First-principles data

r2SCAN linear response, mean field run on KFeSe2 [No. 15], transition: Néel finished: T_N^MFA (linear response) = 1737 K
r2SCAN linear response run on K2AgFeF6 [No. 225], transition: Néel finished: T_N^MFA (linear response) = 19 K, Curie-Weiss temperature from linear response = -57 K
r2SCAN linear response, mean field run on MnGeAs2 [I-42d] finished: T_N^MFA (linear response) = 345 K
r2SCAN linear response, mean field run on BaFe2O4 [No. 40], transition: Néel finished: T_N^MFA (linear response) = 1597 K
r2SCAN linear response, mean field run on BiOsO4 [No. 15], transition: Néel finished: T_N^MFA (linear response) = 589 K
r2SCAN linear response run on CsNaMn2As2 [No. 129], transition: Néel finished: T_N^MFA (linear response) = 1093 K, Curie-Weiss temperature from linear response = -2016 K, magnon bandwidth from linear-response theory = 129 meV
PBE linear response, mean field run on Ni2TiTcO6 [No. 148], transition: Néel finished: T_N^MFA (linear response) = 825 K
PBE linear response, mean field run on K2MnP [P4/nmm], transition: Néel finished: T_N^MFA (linear response) = 917 K
r2SCAN linear response, mean field run on KFeS2 [No. 15] finished: T_N^MFA (linear response) = 1998 K
PBE+U linear response, mean field run on KNaCoN [No. 47], transition: Néel finished: T_N^MFA (linear response) = 973 K
r2SCAN linear response, mean field run on CsZnFeTe3 [No. 40] finished: T_N^MFA (linear response) = 1579 K
PBE+U linear response, mean field run on MnO [No. 61], transition: Néel finished: T_N^MFA (linear response) = 510 K